HSE06 ΔSCF on r2SCAN geometries gives Al on Zr's site next to interstitial H in HfZrO4 (Pc) (polar orthorhombic phase, Hf and Zr in alternate (001) planes, charge -2, atom: Hf with 1 H at 1.99 Å and 7 O at 2.03 to 2.36 Å, 2.0 Å from the defect) (remark: such values missed their lab check, which had only other elements; the frozen core may make Hf's shifts 10 to 20% too large) a ΔBE(Hf 4f) vs. defect-free bulk of -0.52 eV.
r2SCAN gives an O atom (bonded to 2 In and 1 Ga at 1.83 to 2.20 Å) in a-InGaO (In:Ga = 2:1) (quenched, defect-free, sample ID 1) (remark: such values missed their lab check; a learned potential made the glass) a ¹⁷O quadrupolar coupling constant C_Q of 5.34 MHz and a quadrupolar asymmetry of 0.26.
transition-state theory on optB88-vdW//r2SCAN+rVV10 predicts that H2O adsorbed on a full inhibitor layer of 2,2,6,6-tetramethyl-3,5-heptanedione (enol) (bound by Hthd → C11H19O2* + ½ H2; 1.3 per nm²) on bare Cu(111) surface (1.48 nm² of surface per supercell) (remark: r2SCAN+rVV10 missed its lab check on layers' densities and losses; includes a rearrangement of the surface) has an Arrhenius activation energy for molecular desorption (250 °C) of 0.68 eV, a log10 of the first-order rate constant for molecular desorption in s⁻¹ at 150 °C of 8.2, a log10 of the first-order rate constant for molecular desorption in s⁻¹ at 250 °C of 9.7, a log10 of the first-order rate constant for molecular desorption in s⁻¹ at 350 °C of 10.8 and a log10 of the first-order rate constant for molecular desorption in s⁻¹ at 450 °C of 11.5.
binary-encounter-Bethe (BEB) theory on Hartree-Fock orbitals with an ωB97M-V threshold gives gaseous ZnH (name: zinc monohydride) (remark: not checked against measurements) an electron-impact total ionization cross section (TICS) at 50 eV of 3.86 Å², an electron-impact total ionization cross section (TICS) at 70 eV of 3.88 Å², an electron-impact total ionization cross section (TICS) at 100 eV of 3.69 Å², an electron-impact total ionization cross section (TICS) at 200 eV of 3.03 Å², an electron-impact total ionization cross section (TICS) at 500 eV of 2.00 Å² and an electron-impact total ionization cross section (TICS) at 1000 eV of 1.31 Å².